We ran transition-state theory on optB88-vdW//r2SCAN+rVV10 (no better than guessing on published processes) on the initial uptake of MoCl5 with no inhibitor on bare Mo(110) versus amorphous SiO2 with 4.1 F per nm² (partial pressure of the precursor: 10 Pa) (remark: r2SCAN+rVV10 missed its lab check on sticking probabilities; first steps on ideal surfaces, not a film's selectivity; one patch of a glass that a learned potential made; the limits are for a further step that takes 1 s or no time; the slab has a lower form; this approach missed its lab check on selectivity; uptake on Mo(110) may be too high) and found that its lower limit of log10 of the uptake rate on Mo(110) over that on fluorinated SiO2 (250 °C) is 9.8, its lower limit of log10 of the uptake rate on Mo(110) over that on fluorinated SiO2 (400 °C) is 8.8, its lower limit of log10 of the uptake rate on Mo(110) over that on fluorinated SiO2 (550 °C) is 8.0, its upper limit of log10 of the uptake rate on Mo(110) over that on fluorinated SiO2 (250 °C) is 13.0, its upper limit of log10 of the uptake rate on Mo(110) over that on fluorinated SiO2 (400 °C) is 14.1 and its upper limit of log10 of the uptake rate on Mo(110) over that on fluorinated SiO2 (550 °C) is 14.9.